Computed values

Nb₂Ta₃Si₄C [#44] was studied in DFT (r2SCAN), where its DOS near E_F (about ±0.4 eV) equals 0.567 states/eV per atom.
Within DFT (r2SCAN), Pt₃Pa [#194] is found to have a DOS near E_F (about ±0.4 eV) of 0.514 states/eV per atom.